DFT results

Calculations on GeSi3 (P-6m2) (+1.5% biaxial strain in the (11-20) plane) with GW (G₀W₀@PBE) yield a computed direct band gap of 1.214 eV.

Calculations on Mo4S6SeTe (Pm) (at a pressure of 8 GPa) with HSE06@PBE yield a computed direct band gap of 1.532 eV.